Calculated properties

Compound  Space group  Case  Functional  Remark  Result
MgZn2-type YRu₂  -  (10-10) surface, 9.0 Å film  HSE06  doubtful: it includes the strain energy of another functional's geometry  surface energy per unit area 1.96 J/m^2
SrCo2Ga3  Cmcm  -  HSE06  -  near-Fermi-level density of states (DOS, window half-width ≈ 0.4 eV) 0.429 states/eV per atom
Ta₆CrRu  I4/mmm  (1 0 0) surface, 11.2 Å film  MS-PBEl  -  calculated band gap 0.00 eV
IrO₂ (iridium oxide)  P4₂/mnm  substitutional tellurium on the iridium site, 1 in 16  r2SCAN  -  unit-cell parameter a 4.508 Å; cell length c 3.165 Å; average of the 6 shortest interatomic distances from the doping site 1.977 Å; relative change in mean atomic volume 1.002 %